First-principles data

## NF₃ (nitrogen(III) fluoride) [P3̄], (0001) surface plane
r2SCAN+rVV10 results
surface energy per unit area: 0.07 J m-2

## Bi1 Ga1 O5 Y2 [P6̄m2], (101̄2) surface plane
DFT-r2SCAN results
surface energy per unit area: 1.01 J m-2